Task: estimate the r2SCAN+rVV10 result for CsTlPbBi2 in I-4m2.
Answer: reflectance (450 nm) 51 %, reflectance (550 nm) 48 %, reflectance (633 nm) 44 % and reflectance (650 nm) 43 %

Q: What does r²SCAN give for Tb4FeGa12 in Im-3m?
A: The reflectance (450 nm) is 64 %, the reflectance (550 nm) is 62 %, the reflectance (633 nm) is 61 % and the reflectance (650 nm) is 61 %.